Relaxed structures from a DFT study of these cases:
- C on O's site with added H near the interface of amorphous SiO2 on amorphous InGaZnO4 (model 2)
- C on O's site near the interface of amorphous SiO2 on amorphous InGaZnO4 (model 2)

They can include metastable forms and reference structures, such as a clean host or a free molecule. Learned potentials proposed many of the starting structures, and made any amorphous part.

A periodic cell (CGa20HIn20O149Si35Zn20, charge +1), relaxed in r2SCAN:
246
Lattice="11 0 0 0 11 0 0 0 26.7144" pbc="T T T"
In 10.981 9.04 0.045
In 8.391 5.79 0.077
O 3.531 9.048 0.147
Zn 9.01 1.169 0.222
O 6.973 1.462 0.159
O 7.234 3.96 0.538
Zn 10.722 3.52 0.606
O 6.696 6.908 0.731
Zn 5.869 0.162 0.925
O 6.777 9.482 0.888
O 9.726 10.551 0.98
Ga 2.542 10.515 1.078
Zn 2.657 7.558 1.215
O 9.72 7.817 1.277
Zn 2.356 2.553 1.708
O 3.932 6.223 1.679
O 4.216 0.067 1.774
O 9.539 2.417 1.797
O 1.44 9.173 1.792
O 1.014 4.077 2.017
O 1.609 0.848 2.129
O 9.064 5.339 2.085
In 8.473 9.235 2.241
Zn 10.694 6.563 2.323
Zn 10.553 0.725 2.423
In 7.883 3.448 2.572
In 5.698 6.658 2.567
O 3.475 3.304 3.03
O 1.463 6.832 2.951
In 2.809 5.24 3.174
O 6.594 2.03 3.388
O 7.434 7.657 3.43
Ga 4.555 10.277 3.438
O 8.928 10.822 3.527
O 6.734 5.077 3.637
Ga 1.631 8.596 3.603
O 3.538 8.758 3.683
O 6.35 10.204 3.749
In 0.041 3.589 3.782
Ga 8.461 6.005 3.807
Zn 4.812 2.407 4.039
Zn 1.914 0.805 4.178
O 0.171 1.623 4.258
Ga 7.353 0.669 4.408
O 9.135 4.079 4.389
O 4.426 6.258 4.401
O 10.016 6.8 4.387
O 3.835 0.631 4.471
O 0.91 10.006 4.588
Zn 10.071 0.088 5.129
O 1.509 4.64 5.093
Zn 6.866 8.692 5.084
Ga 5.726 5.171 5.331
Ga 3.727 7.723 5.427
O 1.804 7.793 5.536
O 4.56 3.669 5.641
O 8.604 1.318 5.654
In 0.203 6.41 6.04
O 5.009 9.031 5.961
Ga 2.76 3.628 6.115
O 6.676 6.741 6.116
O 8.265 9.574 6.098
O 6.138 0.988 6.244
O 2.433 1.803 6.35
In 8.981 3.234 6.378
O 7.03 4.237 6.406
Ga 1.083 9.459 6.429
In 4.259 0.112 6.5
O 10.961 10.923 6.899
O 4.021 6.658 7
O 9.597 5.273 7.083
Zn 7.81 0.383 7.292
Zn 6.117 2.706 7.269
O 10.853 2.881 7.278
Ga 7.772 5.786 7.311
O 2.651 9.921 7.271
Ga 0.913 1.387 7.373
O 10.829 8.317 7.407
Zn 5.6 7.774 7.459
Ga 9.009 8.828 7.563
O 2.628 4.155 7.915
O 7.999 2.288 8.134
Zn 0.449 4.398 8.142
O 1.108 6.197 8.099
Ga 3.004 6.053 8.361
O 8.219 7.361 8.355
O 4.379 0.65 8.592
Zn 3.288 2.509 8.837
O 8.318 10.099 8.779
O 5.338 3.1 8.991
O 5.4 8.727 9.043
O 1.589 1.461 9.089
O 7.243 5.174 9.064
Ga 0.625 7.83 9.194
In 3.543 9.723 9.158
O 2.562 7.76 9.542
Ga 8.49 2.689 9.845
O 4.188 5.794 9.811
Ga 8.734 6.127 9.838
Ga 5.66 4.657 9.931
O 0.442 9.562 10.019
Zn 9.763 10.551 10.025
O 9.833 1.469 10.162
H 0.742 4.895 10.163
O 10.345 7.022 10.23
In 7.007 8.947 10.302
In 5.182 1.363 10.45
Ga 0.524 2.073 10.458
O 9.265 4.333 10.498
O 3.615 2.776 10.803
C 0.915 3.986 10.752
O 3.463 10.651 11.033
O 7.23 2.117 11.109
Ga 3.71 7.114 11.138
O 7.887 7.123 11.166
O 6.032 10.619 11.302
O 8.683 9.729 11.541
Ga 2.66 3.998 11.733
In 1.53 10.175 11.686
O 5.965 4.755 11.759
O 5.312 7.899 11.857
O 0.876 1.161 12.02
Zn 10.179 4.612 12.197
In 9.674 7.945 12.222
O 3.062 5.745 12.314
O 2.708 8.325 12.26
In 7.543 0.368 12.478
Zn 6.971 3.393 12.682
In 4.384 9.689 12.727
O 10.819 6.277 12.841
In 6.678 6.455 12.751
Zn 1.518 7.028 13.167
O 0.306 9.056 13.253
O 6.169 1.895 13.543
O 2.687 3.404 13.462
O 8.311 4.639 13.482
O 10.447 3.339 13.753
O 8.202 7.521 13.825
O 2.372 10.603 13.751
O 8.905 0.695 13.88
In 1.11 1.986 13.887
O 5.628 10.505 14.146
In 3.529 5.068 14.321
O 5.351 6.202 14.424
Si 1.116 9.862 14.444
Si 9.257 3.985 14.684
Si 5.616 1.002 14.785
O 0.138 0.059 14.976
O 2.205 6.503 15.081
Si 9.501 10.959 15.153
O 4.152 1.492 15.279
O 9.022 9.44 15.331
Si 8.207 8.06 15.356
O 8.269 3.001 15.494
O 4.069 8.231 15.589
Si 5.343 7.235 15.714
O 1.483 8.926 15.694
O 1.674 2.453 15.752
O 9.918 4.933 15.831
O 6.643 8.152 15.792
Si 2.558 7.78 16.04
O 6.587 1.11 16.09
Si 3.19 2.404 16.187
O 3.925 3.968 16.18
O 9.175 0.742 16.52
O 8.881 7.159 16.49
Si 7.97 1.811 16.552
O 5.122 6.221 16.958
Si 9.432 5.791 17.126
Si 4.68 4.748 17.456
O 2.574 7.563 17.622
O 3.192 1.973 17.726
O 5.939 3.892 17.901
O 8.275 5.021 17.949
O 7.964 2.377 18.059
O 10.578 6.177 18.193
O 0.757 0.811 18.425
Si 7.418 3.804 18.567
O 3.635 4.857 18.651
Si 2.023 1.798 18.826
Si 2.594 7.95 19.198
O 1.403 3.218 19.28
O 9.863 9.8 19.261
O 3.006 9.487 19.463
Si 10.857 0.072 19.572
Si 10.874 6.575 19.745
O 1.147 7.561 19.776
O 2.881 1.108 20.017
O 3.664 7.067 20.007
O 7.386 3.846 20.172
Si 3.809 5.476 20.151
O 9.932 1.159 20.363
O 0.146 5.182 20.547
O 9.702 7.453 20.454
Si 2.555 10.618 20.546
Si 9.291 9.015 20.612
O 0.958 10.509 20.632
Si 1.275 4.02 20.683
O 5.281 5.253 20.697
O 2.677 4.762 21.046
O 7.698 9.072 20.965
Si 6.49 4.455 21.382
Si 9.391 0.615 21.802
O 1 2.891 21.806
O 9.819 10.003 21.845
O 7.769 0.563 21.901
O 3.178 10.479 22
Si 7.235 10.036 22.22
O 5.838 3.268 22.257
O 7.331 5.487 22.259
O 5.644 9.901 22.312
O 10.037 1.542 22.953
Si 4.396 10.623 23.026
Si 0.463 2.283 23.193
O 4.861 1.12 23.396
O 9.605 4.986 23.41
O 8.812 7.412 23.367
Si 8.252 5.889 23.521
Si 5.288 2.649 23.621
O 7.829 9.743 23.711
O 1.384 1.23 24.034
O 3.933 3.381 24.193
O 0.471 3.492 24.252
O 0.922 6.022 24.276
Si 8.862 8.679 24.375
O 3.893 9.932 24.389
Si 10.766 4.905 24.503
O 6.443 2.841 24.757
O 3.198 7.361 24.8
O 10.299 9.191 24.828
O 7.54 5.646 24.922
Si 2.038 6.387 25.387
O 5.575 8.31 25.434
Si 3.996 8.662 25.366
Si 1.2 1.274 25.657
Si 3.449 3.541 25.723
O 8.157 8.19 25.787
O 2.732 4.974 25.922
O 10.227 4.923 26.057
O 10.782 1.835 26.206
O 2.373 2.372 26.267
O 1.528 10.809 26.251
Si 6.354 2.923 26.376
Si 6.728 8.249 26.53
O 1.284 7.16 26.593
O 4.747 3.198 26.681

A periodic cell (CGa20HIn20O149Si35Zn20, charge +2, net moment 1 μB), relaxed in r2SCAN:
246
Lattice="11 0 0 0 11 0 0 0 26.7144" pbc="T T T"
In 10.983 9.006 0.013
In 8.417 5.808 0.092
Zn 9.024 1.144 0.217
O 6.992 1.47 0.16
O 3.534 9.006 0.159
Zn 10.745 3.499 0.605
O 7.246 3.969 0.567
O 6.703 6.903 0.73
Zn 5.876 0.159 0.893
O 6.78 9.475 0.877
O 9.732 10.512 0.957
Ga 2.547 10.469 1.07
Zn 2.675 7.513 1.224
O 9.725 7.763 1.248
Zn 2.394 2.504 1.693
O 3.954 6.175 1.686
O 4.227 0.039 1.761
O 9.585 2.383 1.825
O 1.439 9.138 1.806
O 1.06 4.037 2.013
O 1.619 0.806 2.127
O 9.101 5.308 2.103
In 8.483 9.194 2.21
Zn 10.726 6.534 2.305
Zn 10.577 0.668 2.404
In 7.924 3.423 2.573
In 5.733 6.591 2.561
O 1.489 6.781 2.955
O 3.483 3.235 3.061
In 2.837 5.183 3.169
O 6.641 1.995 3.388
O 7.467 7.607 3.426
Ga 4.587 10.228 3.41
O 8.983 10.755 3.517
Ga 1.649 8.549 3.607
O 6.789 5.034 3.659
O 3.56 8.714 3.678
O 6.386 10.162 3.721
In 0.086 3.521 3.762
Ga 8.516 5.976 3.819
Zn 4.853 2.345 4.019
Zn 1.959 0.747 4.148
O 0.234 1.576 4.302
Ga 7.418 0.616 4.36
O 9.2 4.038 4.406
O 4.476 6.193 4.4
O 10.064 6.761 4.423
O 3.869 0.572 4.468
O 0.941 9.956 4.623
Zn 6.888 8.646 5.046
Zn 10.147 0.037 5.127
O 1.572 4.565 5.128
Ga 5.781 5.115 5.338
Ga 3.761 7.662 5.403
O 1.839 7.727 5.53
O 8.661 1.252 5.625
O 4.633 3.595 5.662
O 5.057 8.96 5.934
In 0.286 6.297 6.041
Ga 2.832 3.55 6.141
O 8.314 9.463 6.073
O 6.185 0.879 6.234
O 6.736 6.664 6.161
O 2.514 1.73 6.416
In 9.064 3.167 6.36
O 7.094 4.16 6.421
Ga 1.125 9.382 6.444
In 4.292 0.031 6.488
O 4.07 6.601 6.978
O 0.016 10.857 6.975
O 9.662 5.245 7.122
Zn 7.871 0.259 7.216
Zn 6.13 2.61 7.183
O 10.92 2.846 7.298
Ga 7.847 5.692 7.309
O 2.711 9.798 7.275
Ga 0.974 1.344 7.394
Zn 5.627 7.729 7.443
O 10.898 8.231 7.452
Ga 9.073 8.698 7.508
O 2.736 4.064 7.967
O 8.07 2.146 8.078
O 1.239 6.132 8.111
Zn 0.641 4.29 8.249
Ga 3.135 5.958 8.374
O 8.226 7.303 8.426
O 4.381 0.562 8.58
O 8.486 10.024 8.718
Zn 3.338 2.415 8.946
O 5.418 2.99 8.953
O 5.499 8.708 9.024
O 7.513 4.933 9.105
O 1.568 1.455 9.16
Ga 0.797 7.719 9.212
In 3.576 9.618 9.161
O 2.722 7.612 9.641
Ga 8.533 2.604 9.733
O 4.444 5.781 9.719
Zn 10.138 10.343 9.686
Ga 5.821 4.567 9.797
Ga 8.907 6.064 9.795
O 0.827 9.507 9.992
O 10.475 6.956 10.229
In 7.204 8.735 10.197
O 9.748 1.243 10.317
O 9.642 4.158 10.26
In 5.339 1.167 10.372
C 10.988 3.959 10.413
Ga 0.491 2.042 10.519
H 0.491 4.912 10.629
O 3.776 2.483 10.93
O 3.694 10.593 11.036
O 7.336 2.147 11.121
O 8.02 6.871 11.206
Ga 3.897 7.027 11.155
O 6.444 10.538 11.202
O 9.043 9.45 11.308
O 5.903 4.58 11.68
In 8.315 0.329 11.84
O 5.557 7.809 11.793
In 1.755 10.239 11.792
O 0.873 1.152 12.042
Ga 4.037 3.741 12.166
O 3.466 5.599 12.297
In 9.793 7.728 12.257
O 3.002 8.388 12.352
In 4.828 9.653 12.563
Zn 7.013 3.245 12.711
In 6.759 6.246 12.802
Zn 0.669 4.585 12.885
O 0.229 6.362 12.855
O 2.387 3.64 13.32
Zn 1.662 7.459 13.341
O 0.379 9.101 13.301
O 5.25 2.8 13.488
O 8.093 4.539 13.619
O 10.465 3.349 13.732
O 5.35 0.119 13.833
O 8.533 0.618 13.796
O 8.293 7.326 13.827
O 2.115 10.888 13.92
In 1.159 1.899 13.984
In 3.375 5.257 14.404
O 5.272 6.311 14.405
Si 5.17 1.523 14.56
Si 0.921 10.018 14.565
Si 9.272 4.005 14.651
O 10.821 0.154 15.017
Si 9.178 10.911 15.074
O 2.15 6.727 15.183
O 9.081 9.309 15.159
O 3.722 1.71 15.261
Si 8.181 7.992 15.304
O 8.597 2.888 15.576
O 6.599 8.302 15.56
O 4.037 8.426 15.576
O 6.266 1.753 15.733
O 9.877 5.096 15.711
Si 5.289 7.387 15.653
O 1.444 2.852 15.772
O 1.419 9.13 15.811
Si 2.546 8.015 16.13
O 3.779 4.189 16.235
Si 2.936 2.687 16.267
O 8.511 0.461 16.423
Si 7.714 1.864 16.441
O 8.635 7.138 16.575
O 5.067 6.428 16.941
Si 9.391 5.806 17.104
Si 4.619 4.968 17.48
O 2.628 7.756 17.693
O 3.025 2.144 17.752
O 5.894 4.117 17.853
O 8.375 4.875 17.934
O 7.664 2.324 17.982
O 10.538 6.27 18.146
O 0.657 0.92 18.467
Si 7.333 3.804 18.534
O 3.597 5.04 18.694
Si 1.905 1.916 18.889
O 1.289 3.336 19.324
Si 2.566 8.071 19.288
O 9.818 9.885 19.271
Si 10.781 0.163 19.624
O 2.965 9.604 19.565
Si 10.816 6.664 19.713
O 1.09 7.652 19.757
O 2.807 1.233 20.043
O 7.275 3.85 20.134
O 3.607 7.177 20.127
Si 3.754 5.58 20.232
O 9.833 1.231 20.411
O 9.627 7.528 20.404
O 0.072 5.296 20.554
Si 9.223 9.084 20.601
Si 2.497 10.754 20.615
Si 1.186 4.128 20.734
O 0.899 10.638 20.687
O 5.215 5.3 20.781
O 7.632 9.138 20.952
O 2.601 4.848 21.083
Si 6.436 4.452 21.391
O 0.911 2.983 21.843
Si 9.323 0.658 21.853
O 9.757 10.047 21.85
O 7.704 0.6 21.973
O 3.133 10.646 22.063
Si 7.176 10.059 22.241
O 5.804 3.245 22.256
O 7.335 5.436 22.266
O 5.583 9.919 22.325
O 10.001 1.563 23.002
Si 4.367 10.657 23.078
Si 0.429 2.307 23.223
O 8.786 7.397 23.347
O 9.611 4.977 23.43
O 4.897 1.112 23.519
Si 8.247 5.868 23.526
Si 5.3 2.659 23.653
O 7.787 9.72 23.713
O 1.369 1.236 24.028
O 3.94 3.393 24.208
O 0.466 3.485 24.315
O 0.924 6.014 24.285
Si 8.842 8.663 24.356
O 3.848 9.908 24.402
Si 10.765 4.905 24.53
O 6.463 2.891 24.772
O 3.209 7.326 24.807
O 10.285 9.172 24.801
O 7.553 5.64 24.939
Si 2.042 6.364 25.396
O 5.574 8.305 25.425
Si 3.991 8.636 25.368
Si 1.209 1.251 25.654
Si 3.455 3.528 25.738
O 8.156 8.18 25.781
O 2.72 4.951 25.949
O 10.239 4.927 26.088
O 10.797 1.807 26.227
O 1.534 10.78 26.242
O 2.393 2.338 26.273
Si 6.371 2.939 26.391
Si 6.726 8.241 26.52
O 1.293 7.145 26.601
O 4.757 3.19 26.699

A periodic cell (CGa20HIn20O149Si35Zn20, charge +2, net moment 1 μB), relaxed in r2SCAN:
246
Lattice="11 0 0 0 11 0 0 0 26.7144" pbc="T T T"
In 10.992 8.999 0.021
In 8.42 5.802 0.092
Zn 9.037 1.142 0.222
O 7.007 1.464 0.153
O 3.538 8.997 0.156
Zn 10.759 3.499 0.598
O 7.259 3.958 0.562
O 6.706 6.896 0.737
Zn 5.889 0.155 0.886
O 6.787 9.468 0.882
O 9.739 10.51 0.966
Ga 2.558 10.46 1.069
Zn 2.686 7.498 1.219
O 9.734 7.763 1.259
Zn 2.413 2.498 1.684
O 3.971 6.168 1.691
O 4.241 0.03 1.755
O 9.606 2.385 1.836
O 1.45 9.13 1.804
O 1.08 4.031 2
O 1.634 0.803 2.124
O 9.108 5.303 2.107
In 8.489 9.191 2.22
Zn 10.734 6.534 2.317
Zn 10.592 0.659 2.406
In 7.934 3.421 2.576
In 5.75 6.582 2.573
O 3.504 3.229 3.049
O 1.506 6.772 2.95
In 2.854 5.173 3.17
O 6.654 1.989 3.386
O 7.486 7.599 3.441
Ga 4.606 10.221 3.402
O 8.992 10.748 3.53
Ga 1.667 8.538 3.603
In 0.089 3.51 3.734
O 6.808 5.029 3.679
O 3.578 8.709 3.678
O 6.403 10.153 3.726
Ga 8.536 5.965 3.834
Zn 4.869 2.349 4.021
Zn 1.979 0.748 4.143
O 0.256 1.576 4.306
Ga 7.423 0.619 4.378
O 9.218 4.03 4.412
O 4.503 6.191 4.405
O 10.092 6.744 4.429
O 3.888 0.567 4.458
O 0.964 9.952 4.611
Zn 10.165 0.041 5.12
O 1.592 4.552 5.112
Zn 6.903 8.641 5.057
Ga 5.801 5.12 5.365
Ga 3.774 7.657 5.402
O 1.853 7.719 5.53
O 8.686 1.256 5.628
O 4.645 3.592 5.665
O 5.068 8.952 5.943
In 0.319 6.243 6.04
Ga 2.838 3.542 6.144
O 8.321 9.438 6.111
O 6.21 0.863 6.212
O 6.774 6.674 6.206
O 2.525 1.72 6.401
In 9.109 3.171 6.377
O 7.113 4.168 6.442
Ga 1.141 9.383 6.427
In 4.307 0.023 6.473
O 4.104 6.574 6.963
O 0.025 10.854 6.954
O 9.675 5.242 7.119
Zn 7.903 0.247 7.218
Zn 6.153 2.598 7.165
O 2.724 9.787 7.277
Ga 0.978 1.347 7.377
O 10.957 2.875 7.364
Ga 7.875 5.684 7.351
Zn 5.634 7.724 7.453
O 10.919 8.237 7.467
Ga 9.08 8.663 7.539
O 2.753 4.04 7.975
O 8.074 2.135 8.056
O 1.288 6.129 8.076
Zn 0.676 4.287 8.442
Ga 3.168 5.923 8.355
O 8.299 7.264 8.525
O 4.421 0.557 8.561
O 8.487 9.988 8.745
Zn 3.326 2.382 8.933
O 5.426 2.984 8.93
O 5.528 8.695 9.038
O 1.596 1.338 9.139
Ga 0.885 7.751 9.124
O 7.514 4.909 9.15
In 3.62 9.64 9.156
O 2.763 7.642 9.616
Ga 8.537 2.639 9.7
O 4.463 5.791 9.71
Zn 10.14 10.316 9.694
Ga 5.803 4.543 9.807
Ga 8.898 5.99 9.901
O 0.802 9.463 10.025
O 10.592 6.834 10.14
In 7.219 8.724 10.226
O 9.696 1.199 10.262
O 9.667 4.134 10.256
In 5.353 1.201 10.361
Ga 0.457 1.987 10.423
C 0.036 3.903 10.527
O 3.775 2.51 10.892
H 10.987 6.58 11.047
O 3.708 10.626 11.032
O 7.327 2.186 11.086
Ga 3.91 7.049 11.141
O 6.443 10.558 11.197
O 8.115 6.87 11.322
O 9.018 9.459 11.368
O 5.878 4.586 11.691
In 8.308 0.38 11.8
O 5.583 7.821 11.794
In 1.767 10.27 11.785
O 0.8 1.133 11.996
Ga 4.004 3.748 12.16
Zn 0.592 4.598 12.326
O 3.444 5.646 12.282
O 3.009 8.429 12.336
O 0.184 6.495 12.555
In 9.645 7.915 12.596
In 4.84 9.687 12.562
Zn 7.01 3.236 12.711
In 6.71 6.222 12.834
O 2.384 3.673 13.257
Zn 1.634 7.486 13.275
O 5.239 2.727 13.404
O 0.367 9.128 13.363
O 8.049 4.542 13.639
O 8.559 0.758 13.741
O 10.527 3.568 13.679
O 5.412 0.07 13.912
In 1.089 2.022 13.877
O 2.097 10.959 13.897
O 8.181 7.274 13.979
In 3.25 5.274 14.386
O 5.202 6.325 14.425
Si 5.21 1.522 14.549
Si 9.308 4.098 14.625
Si 0.926 10.099 14.585
O 10.785 0.193 15.009
O 8.935 9.387 14.988
Si 9.146 10.992 15.015
O 2.04 6.788 15.13
O 3.788 1.699 15.29
Si 8.095 8.071 15.397
O 6.351 1.89 15.648
O 8.769 2.913 15.57
O 3.973 8.418 15.601
O 1.44 2.807 15.72
O 9.802 5.248 15.689
Si 5.216 7.375 15.69
O 6.522 8.307 15.688
O 1.406 9.218 15.843
Si 2.471 8.038 16.125
Si 2.923 2.659 16.237
O 3.713 4.197 16.215
O 8.484 0.494 16.384
Si 7.781 1.951 16.397
O 8.718 7.343 16.671
O 5.001 6.411 16.971
Si 9.348 5.909 17.114
Si 4.552 4.94 17.476
O 2.983 2.143 17.733
O 2.53 7.719 17.681
O 5.822 4.075 17.845
O 7.719 2.417 17.936
O 8.235 5.016 17.863
O 10.508 6.234 18.188
O 0.628 0.911 18.472
Si 7.293 3.869 18.497
O 3.548 5.002 18.705
Si 1.881 1.906 18.882
O 1.268 3.323 19.335
Si 2.524 8.048 19.279
O 9.806 9.868 19.286
O 2.926 9.583 19.544
Si 10.763 0.153 19.635
Si 10.79 6.639 19.75
O 1.064 7.627 19.794
O 2.797 1.213 20.021
O 7.267 3.903 20.099
O 3.587 7.162 20.095
Si 3.726 5.565 20.232
O 9.812 1.217 20.423
O 9.604 7.511 20.431
O 0.045 5.269 20.588
Si 9.211 9.07 20.618
Si 2.484 10.738 20.601
Si 1.169 4.109 20.747
O 0.886 10.636 20.696
O 5.188 5.298 20.788
O 7.62 9.129 20.967
O 2.577 4.844 21.097
Si 6.43 4.465 21.379
O 0.908 2.955 21.848
Si 9.312 0.645 21.869
O 9.748 10.034 21.866
O 7.693 0.589 21.993
O 3.134 10.627 22.043
O 5.824 3.241 22.241
O 7.328 5.445 22.261
O 5.577 9.899 22.338
Si 7.168 10.047 22.258
O 9.994 1.548 23.017
Si 4.359 10.65 23.071
Si 0.423 2.29 23.23
O 9.607 4.971 23.428
O 8.79 7.391 23.354
O 4.89 1.111 23.494
Si 8.243 5.864 23.525
Si 5.311 2.652 23.636
O 7.782 9.709 23.73
O 1.37 1.225 24.031
O 3.954 3.392 24.196
O 0.462 3.476 24.314
O 0.927 6.005 24.281
Si 8.844 8.654 24.366
O 3.843 9.909 24.401
Si 10.764 4.9 24.525
O 6.473 2.874 24.76
O 3.214 7.323 24.8
O 10.285 9.168 24.811
O 7.55 5.63 24.938
Si 2.049 6.358 25.389
O 5.579 8.306 25.427
Si 3.994 8.633 25.364
Si 1.219 1.244 25.657
Si 3.468 3.524 25.727
O 8.161 8.163 25.79
O 2.731 4.945 25.938
O 10.24 4.924 26.084
O 10.809 1.803 26.234
O 1.542 10.772 26.245
O 2.407 2.332 26.264
Si 6.384 2.932 26.379
Si 6.729 8.233 26.526
O 1.301 7.137 26.597
O 4.771 3.186 26.687

A periodic cell (CGa20HIn20O149Si35Zn20, charge +1), relaxed in r2SCAN:
246
Lattice="11 0 0 0 11 0 0 0 26.7144" pbc="T T T"
In 10.995 9.021 0.047
In 8.399 5.772 0.074
Zn 9.032 1.154 0.242
O 6.994 1.453 0.154
O 3.533 9.026 0.174
Zn 10.74 3.51 0.648
O 7.256 3.949 0.57
O 6.716 6.891 0.745
Zn 5.896 0.146 0.918
O 6.818 9.469 0.899
O 9.75 10.532 0.983
Ga 2.56 10.49 1.105
Zn 2.685 7.537 1.26
O 9.755 7.798 1.294
Zn 2.389 2.54 1.717
O 3.992 6.21 1.696
O 4.253 0.034 1.788
O 9.572 2.378 1.826
O 1.446 9.173 1.844
O 1.044 4.048 2.049
O 9.101 5.321 2.091
O 1.643 0.833 2.155
Zn 10.753 6.532 2.316
In 8.514 9.217 2.257
Zn 10.592 0.7 2.444
In 7.944 3.441 2.604
In 5.764 6.619 2.596
O 1.528 6.816 2.937
O 3.531 3.274 3.026
In 2.877 5.22 3.187
O 6.665 2.012 3.419
Ga 4.628 10.247 3.448
O 7.505 7.63 3.458
O 9.007 10.79 3.548
Ga 1.647 8.571 3.649
O 6.818 5.063 3.693
O 3.563 8.762 3.711
Ga 8.552 5.99 3.831
O 6.428 10.188 3.764
In 0.137 3.559 3.855
Zn 4.875 2.388 4.039
Zn 2.005 0.771 4.176
O 0.272 1.591 4.332
Ga 7.446 0.655 4.422
O 9.215 4.061 4.412
O 4.51 6.251 4.409
O 10.126 6.742 4.412
O 3.919 0.598 4.496
O 0.931 9.997 4.674
O 1.636 4.64 5.074
Zn 6.95 8.66 5.11
Zn 10.152 0.044 5.168
Ga 5.798 5.164 5.376
Ga 3.777 7.71 5.421
O 1.844 7.762 5.528
O 4.651 3.656 5.619
O 8.71 1.309 5.661
O 5.096 8.999 5.946
Ga 2.867 3.638 6.106
In 0.276 6.33 6.111
O 8.387 9.47 6.121
O 6.73 6.728 6.21
O 6.249 0.922 6.316
O 2.588 1.802 6.372
In 9.077 3.268 6.404
In 4.369 0.029 6.516
O 7.068 4.207 6.488
Ga 1.15 9.409 6.48
O 4.085 6.647 6.976
O 0.057 3.057 7.087
O 9.596 5.351 7.134
O 0.066 10.944 7.073
Zn 7.971 0.324 7.289
Ga 1.003 1.509 7.276
Zn 6.249 2.625 7.332
O 2.757 9.812 7.261
Ga 7.803 5.769 7.392
Zn 5.597 7.799 7.507
O 10.909 8.293 7.479
Ga 9.068 8.748 7.638
O 2.815 4.11 7.921
O 8.178 2.247 8.119
O 1.257 6.174 8.068
Zn 0.754 4.262 8.426
Ga 3.15 5.998 8.373
O 4.396 0.578 8.603
O 8.191 7.371 8.557
Zn 3.409 2.381 8.76
O 8.676 10.173 8.755
O 1.548 1.428 9.047
O 5.413 2.946 9.111
O 7.483 4.966 9.132
O 5.448 8.771 9.093
Ga 0.796 7.753 9.228
In 3.467 9.689 9.227
Zn 10.571 10.794 9.189
O 2.728 7.602 9.634
O 4.492 5.814 9.7
Ga 8.744 2.599 9.8
Ga 5.836 4.582 9.866
Ga 8.967 5.973 9.864
O 0.985 9.592 9.906
O 10.487 6.991 10.248
O 9.86 1.221 10.328
O 9.729 4.175 10.268
In 7.147 8.607 10.307
In 5.373 1.154 10.427
C 0.208 4.089 10.418
H 0.578 5.125 10.432
Ga 1.194 2.37 10.605
O 3.143 2.776 10.729
O 7.391 2.124 11.048
Ga 3.881 7.041 11.138
O 3.705 10.736 11.098
O 6.437 10.531 11.236
O 8.015 6.642 11.299
O 8.838 9.232 11.431
In 8.468 0.243 11.63
O 5.739 4.479 11.751
O 5.559 7.756 11.811
In 1.725 10.301 11.834
O 0.937 1.24 12.009
Ga 3.847 3.76 12.076
O 3.317 5.657 12.246
In 9.72 7.635 12.342
O 2.988 8.453 12.311
Zn 0.477 4.543 12.463
In 4.857 9.646 12.554
Zn 6.959 3.072 12.688
In 6.699 6.122 12.867
O 5.136 2.295 13.009
O 0.175 6.335 12.96
Zn 1.62 7.48 13.253
O 0.369 9.137 13.292
O 2.409 3.634 13.355
O 8.487 0.565 13.633
O 10.446 3.422 13.691
O 7.941 4.372 13.7
O 8.223 7.142 13.92
In 1.059 1.968 13.967
O 2.033 10.963 13.977
O 5.283 10.838 14.106
Si 5.136 1.391 14.417
In 3.19 5.295 14.37
O 5.144 6.286 14.404
Si 9.247 3.973 14.646
Si 0.849 10.058 14.585
Si 9.052 10.857 14.944
O 10.69 0.141 15.007
O 8.991 9.247 15.04
O 3.773 1.776 15.199
O 2.041 6.786 15.172
Si 8.108 7.937 15.323
O 6.319 1.955 15.401
O 8.789 2.771 15.611
Si 5.198 7.373 15.644
O 6.53 8.251 15.568
O 3.965 8.429 15.584
O 9.771 5.117 15.697
O 1.418 2.803 15.788
O 1.351 9.184 15.845
Si 2.466 8.048 16.124
Si 2.933 2.678 16.218
O 3.697 4.216 16.214
O 8.277 0.357 16.269
Si 7.671 1.85 16.299
O 8.593 7.171 16.648
O 4.999 6.435 16.952
Si 9.322 5.797 17.108
Si 4.547 4.967 17.45
O 3.04 2.113 17.703
O 2.562 7.755 17.687
O 5.82 4.106 17.809
O 7.533 2.279 17.853
O 8.312 4.832 17.915
O 10.481 6.218 18.164
O 0.67 0.896 18.469
Si 7.255 3.75 18.465
O 3.561 5.019 18.699
Si 1.933 1.891 18.853
O 1.319 3.305 19.319
Si 2.537 8.044 19.282
O 9.85 9.86 19.291
Si 10.797 0.153 19.633
O 2.936 9.575 19.575
Si 10.795 6.618 19.718
O 1.072 7.603 19.771
O 2.845 1.206 20.004
O 7.205 3.766 20.074
O 3.597 7.161 20.112
Si 3.748 5.564 20.226
O 9.828 1.211 20.412
O 9.623 7.499 20.424
O 0.066 5.247 20.555
Si 9.24 9.061 20.615
Si 2.511 10.748 20.611
Si 1.199 4.094 20.726
O 0.911 10.666 20.718
O 5.213 5.289 20.779
O 7.647 9.127 20.968
O 2.601 4.835 21.091
Si 6.433 4.412 21.355
O 0.935 2.945 21.837
Si 9.34 0.64 21.863
O 9.773 10.028 21.865
O 7.722 0.584 22.001
O 3.159 10.652 22.055
O 7.381 5.373 22.215
O 5.797 3.23 22.254
O 5.602 9.908 22.347
Si 7.196 10.042 22.262
O 10.021 1.55 23.006
Si 4.379 10.649 23.086
Si 0.451 2.293 23.227
O 8.778 7.371 23.34
O 9.639 4.967 23.426
O 4.903 1.104 23.535
Si 8.256 5.831 23.499
Si 5.303 2.653 23.659
O 7.806 9.695 23.733
O 1.381 1.227 24.048
O 3.945 3.39 24.216
O 0.495 3.485 24.304
O 0.939 6.016 24.312
Si 8.855 8.624 24.368
O 3.849 9.895 24.401
Si 10.784 4.899 24.536
O 6.47 2.882 24.773
O 3.228 7.323 24.836
O 10.297 9.125 24.821
O 7.548 5.599 24.906
Si 2.056 6.368 25.426
Si 4.001 8.642 25.393
O 5.587 8.325 25.459
Si 1.215 1.26 25.676
Si 3.464 3.527 25.749
O 8.167 8.13 25.789
O 2.735 4.951 25.968
O 10.239 4.914 26.087
O 10.803 1.826 26.235
O 2.399 2.345 26.285
O 1.539 10.792 26.273
Si 6.378 2.923 26.394
Si 6.747 8.234 26.547
O 1.308 7.153 26.627
O 4.769 3.183 26.7
